DFT results

| Compound | Space group | System | Theory | Remark | Result |
|---|---|---|---|---|---|
| Mo<sub>3</sub>VTeSSe<sub>6</sub> | No. 6 | - | DFT (r2SCAN) | - | density of states within about 0.4 eV of the Fermi level 0.357 states/eV per atom |
| BaCaPd<sub>10</sub> | No. 47 | neutral interstitial Ba (Ba<sub>i</sub>), simulation box of 24 atoms | BLYP | - | density of states within about 0.4 eV of the Fermi level 0.759 states/eV per atom |
| Y<sub>4</sub>TeSe<sub>2</sub> | No. 166 | neutral vacant Se site (VSe), simulation box of 28 atoms | DFT (r2SCAN) | - | density of states within about 0.4 eV of the Fermi level 0.646 states/eV per atom |
| Hf<sub>5</sub>Mo<sub>5</sub>Ge<sub>6</sub> | No. 150 | Si replacing Ge (SiGe) (next to 2 Ge, 5 Hf and 4 Mo), 1/12 substitution | SG4 | - | density of states within about 0.4 eV of the Fermi level 0.672 states/eV per atom |
| D019 Ti<sub>3</sub>In | No. 194 | - | hybrid DFT (HSE06) | - | density of states within about 0.4 eV of the Fermi level 0.699 states/eV per atom |
| YNi3Cu2 | P6/mmm | Au substituting for Cu, 1 in 12 | HSEsol | - | density of states within about 0.4 eV of the Fermi level 0.407 states/eV per atom |
| CaRuGa<sub>2</sub> | No. 62 | - | DFT (PBEsol) | - | density of states within about 0.4 eV of the Fermi level 0.509 states/eV per atom |
| Si<sub>3</sub>CGe<sub>2</sub> | No. 44 | neutral vacant C site (VC), simulation box of 30 atoms | GFN1-xTB (tight binding) | - | density of states within about 0.4 eV of the Fermi level 0.160 states/eV per atom |
| CaCu<sub>2</sub>P<sub>2</sub> | No. 129 | neutral Ca on the Cu site (CaCu) (5-fold site), simulation box of 30 atoms | DFT (PBEsol) | - | density of states within about 0.4 eV of the Fermi level 0.238 states/eV per atom |
| Y4As3Te | P63/mmc | neutral As vacancy (site 1 of 2), 48-atom cell | DFT (PBEsol) | - | density of states within about 0.4 eV of the Fermi level 0.305 states/eV per atom |
| MoW<sub>3</sub>S<sub>6</sub> | No. 6 | - | GFN1-xTB (tight binding) | - | density of states within about 0.4 eV of the Fermi level 0.316 states/eV per atom; energy of mixing from Mo2S3 and W2S3 in the P21/m structure -32.72 meV/atom |
| InSn<sub>5</sub>GaBi | No. 123 | - | PBEsol+D3 | - | density of states within about 0.4 eV of the Fermi level 0.546 states/eV per atom |
| Cu<sub>3</sub>Ag<sub>6</sub>Pd<sub>3</sub>Sn<sub>4</sub> | No. 8 | - | GAM | - | density of states within about 0.4 eV of the Fermi level 0.327 states/eV per atom |
| InTe | Fm-3m | As substituting for In, 6.25% As | hybrid DFT (HSE06) | doubtful: this method may have relaxed the cell to another structure than the given one | density of states within about 0.4 eV of the Fermi level 0.387 states/eV per atom |
| W<sub>3</sub>Pt<sub>11</sub> | No. 6 | neutral vacant Pt site (VPt) (site 2 of 6), simulation box of 28 atoms | DFT (r2SCAN) | - | density of states within about 0.4 eV of the Fermi level 0.662 states/eV per atom |
| Ba<sub>2</sub>CaRuFe<sub>2</sub>O<sub>9</sub> | No. 164 | - | PBEsol+U | - | density of states within about 0.4 eV of the Fermi level 0.377 states/eV per atom; spin polarisation near the Fermi level 59.33 %; largest spin moment on one atom 4.068 μB |